Simulation summary

crystal & space group & system & method & theoretical bandgap [eV] \\
\hline
Cd2Hg2STe3 & R3m & (11-20) surface, 11.2 Å film & DFT-PBEsol & 0.6 \\
Ni$_{4}$Co & I4/m, no. 87 & (001)-oriented surface, 3.5 Å thick & hybrid DFT (HSE06) & 0.0 \\
AgK$_{2}$Rb$_{3}$Sb$_{2}$ & R$\bar{3}$m, no. 166 & (11$\bar{2}$0)-oriented surface, 9.1 Å thick & hybrid DFT (HSE06) & 0.4 \\
MoNbO$_{4}$ & I$\bar{4}$m2, no. 119 & - & HSE12s+SOC & 0.0 \\